| crystal | space group | theory | result |
|---|---|---|---|
| Ca2Pt3CuSb4 | P-4m2 | DFT (r2SCAN) | average Bader volume of Ca 15.0 Å^3; average Bader volume of Pt 26.8 Å^3; average Bader volume of Cu 16.1 Å^3; average Bader volume of Sb 24.4 Å^3 |
| O6SbSr2Zn | R-3, rhombohedral | DFT (r2SCAN) | average Bader volume of Sr 15.9 Å^3; average Bader volume of Zn 8.0 Å^3; average Bader volume of Sb 8.6 Å^3; average Bader volume of O 13.1 Å^3 |
| Ba2NiOsO6 | Fm-3m | r²SCAN+U | average Bader volume of Ba 20.7 Å^3; average Bader volume of Ni 8.7 Å^3; average Bader volume of Os 9.8 Å^3; average Bader volume of O 11.8 Å^3 |
| MgYZn17 | R3m, rhombohedral | DFT (r2SCAN) | average Bader volume of Y 16.2 Å^3; average Bader volume of Mg 7.3 Å^3; average Bader volume of Zn 15.8 Å^3 |
| O4V2Zn | P1, triclinic | r²SCAN+U | average Bader volume of Zn 10.0 Å^3; average Bader volume of V 8.1 Å^3; average Bader volume of O 12.2 Å^3 |
| Ca2CuNiP2 | P-6m2, hexagonal | DFT (r2SCAN) | average Bader volume of Ca 13.2 Å^3; average Bader volume of Ni 16.6 Å^3; average Bader volume of Cu 16.1 Å^3; average Bader volume of P 24.6 Å^3 |
| Au2CoLa5N | Cmc2_1, orthorhombic | DFT (r2SCAN) | average Bader volume of La 25.7 Å^3; average Bader volume of Co 24.3 Å^3; average Bader volume of Au 37.9 Å^3; average Bader volume of N 17.0 Å^3 |
| Ir6Rh5Zn | Immm, orthorhombic | DFT (r2SCAN) | average Bader volume of Rh 13.1 Å^3; average Bader volume of Ir 15.3 Å^3; average Bader volume of Zn 9.7 Å^3 |